Simulation summary

According to r2SCAN+rVV10, the (0 0 1) face of copper manganese bismuth selenide CuMnBiSe3 (P2_1/m, No. 11) (16.5 Å film) (remark: not the ground state) has a maximum spin magnetic moment on a single atom of 4.493 μB.

According to SOGGA, the (1 1 0) face of silver manganese bromide AgMnBr3 (C2/m, No. 12) (11.5 Å film) has a maximum spin magnetic moment on a single atom of 4.422 μB.

According to PBEsol+SOC, the (11-20) surface of RbNdO2 (R-3m) (3.6 Å film) has a maximum spin magnetic moment on a single atom of 2.755 μB and a maximum magnitude of the site-projected orbital moment of 1.559 μB.

At the DFT (LDA) level, a neutral missing tungsten atom (VW) (site 3 of 4) in ordered WSe1.5Te0.5 (P3m1, No. 156) (36-atom cell) shows a maximum spin magnetic moment on a single atom of 0.000 μB.